Computed values

formula	symmetry	system	method	result	measured
FeHfSi	Pnma	-	r²SCAN	shear elastic modulus 104 GPa; E-modulus 258 GPa	-
zinc orthotellurate (Zn₃TeO₆)	R3̄	-	HSE	formation energy per atom -1.3 eV/atom	-
ZnNiPr₂	Amm2	-	r²SCAN	formation energy per atom -0.2 eV/atom	-
calcium fluoride (CaF₂)	Fm3̄m	-	r2SCAN+rVV10	theoretical VBM–CBM gap 8.0 eV	band gap 12.2 eV (fluorite, low temperature)
Bi₃SbS₆ (001)	P2₁/m	-	r2SCAN+D4	surface formation energy 0.3 J m⁻²	-
α-titanium silicon carbide	-	Cl in dilute solid solution	r²SCAN	C-site substitutional solution enthalpy of Cl 0.80 eV; E_sol(Cl_C) at the solubility limit 3.33 eV; relaxation volume of Cl on the C site 7.6 Å^3	-
Ru₇TiO₁₆ (010)	Immm	-	r²SCAN	surface formation energy 1.2 J m⁻²	-
FeMn₃ (011)	Pmmm	-	r²SCAN	surface formation energy 2.2 J m⁻²	-